CdZnSnGeO6 [R3] | DFT (PBE) | CBM effective mass 0.19 mₑ
orthorhombic Ge$_{2}$SnSiO$_{8}$ [Immm, orthorhombic], ε$_{biax}$ = -0.8% in the (010) plane | DFT (PBEsol) | CBM effective mass 0.27 mₑ
tetragonal tungsten molybdenum oxide W$_{3}$MoO$_{12}$ [P4, tetragonal], ε$_{biax}$ = -3.6% in the (100) plane | AM05 | CBM effective mass 0.22 mₑ
monoclinic gallium aluminum oxide GaAlO$_{3}$ [Cm, monoclinic], ε$_{biax}$ = +1.6% in the (001) plane | vdW-DF-C09 | CBM effective mass 0.29 mₑ
trigonal Sc$_{3}$C$_{2}$Br [P$\bar{3}$m1, trigonal], constrained to the Sc$_{3}$C$_{2}$Cl lattice | WC | CBM effective mass 0.28 mₑ
ScGe2SbTe5 [P3m1] | rev-vdW-DF2 | CBM effective mass 0.25 mₑ
monoclinic hafnium zirconium titanium oxide HfZrTi$_{2}$O$_{8}$ [Pm, monoclinic], under uniaxial strain of +1% in the [001] direction | DFT (PBEsol) | CBM effective mass 0.99 mₑ
monoclinic LuTaO$_{4}$ (lutetium orthotantalate) [P2/c, monoclinic], under uniaxial strain of -1.5% in the [100] direction | DFT (PBE) (remark: doubtful) | CBM effective mass 1.61 mₑ
monoclinic KH$_{2}$PO$_{3}$Te [Cm, monoclinic] | DFT (PBEsol) | CBM effective mass 0.60 mₑ
willemite-II trisilicon tetranitride | DFT (PBE) (remark: doubtful) | CBM effective mass 0.82 mₑ; vs experiment: Si3N4 (amorphous): electron mass 0.5 m_e (film, approximate value)
monoclinic Hg$_{3}$Bi$_{2}$S$_{2}$Cl$_{8}$ [C2/m, monoclinic] | PBE+D3(BJ) | CBM effective mass 1.51 mₑ
GaS (gallium monosulfide), atomically thin sheet | r2SCAN+rVV10 | CBM effective mass 0.57 mₑ
monoclinic yttrium scandium indium nitride Y$_{2}$ScIn$_{3}$N$_{6}$ [C2, monoclinic], under uniaxial strain of +2.4% in the [001] direction | r2SCAN meta-GGA | CBM effective mass 0.19 mₑ
Ba2SrTi3O9 [Pm], +1.2% biaxial strain in the (001) plane | r2SCAN meta-GGA | CBM effective mass 0.67 mₑ
MgTiO3 [C2/m] | r2SCAN meta-GGA (remark: doubtful) | CBM effective mass 5.48 mₑ
monoclinic Pb$_{3}$GeO$_{4}$ [Cm, monoclinic], at 3 GPa | GLLB-SC | CBM effective mass 0.32 mₑ
trigonal BaSrPbSnO$_{6}$ [P3m1, trigonal] | r2SCAN meta-GGA | CBM effective mass 0.47 mₑ
rhombohedral scandium bismuth oxide Sc$_{3}$BiO$_{6}$ [R3, rhombohedral] | TASK | CBM effective mass 1.39 mₑ
triclinic strontium chromium nitride Sr$_{2}$CrN$_{3}$ [P$\bar{1}$, triclinic] | DFT (PBEsol) | CBM effective mass 1.22 mₑ
rhombohedral lutetium copper oxide LuCuO$_{2}$ [R$\bar{3}$m, rhombohedral], at 1.5 GPa | mBJ | CBM effective mass 0.77 mₑ
rhombohedral zinc gallium aluminum oxide Zn$_{3}$GaAlO$_{6}$ [R3m, rhombohedral], under uniaxial strain of +1.5% in the [0001] direction | DFT (PBE) | CBM effective mass 0.23 mₑ
orthorhombic PbMg$_{2}$SeTe$_{2}$ [Imm2, orthorhombic], under uniaxial strain of +2% in the [010] direction | r2SCAN meta-GGA | CBM effective mass 0.56 mₑ
monoclinic H$_{2}$YGaO$_{4}$ [Pm, monoclinic] | DFT (PBE) | CBM effective mass 0.39 mₑ
cubic GeC$_{7}$ [P$\bar{4}$3m, cubic] | DFT (PBEsol) | CBM effective mass 0.43 mₑ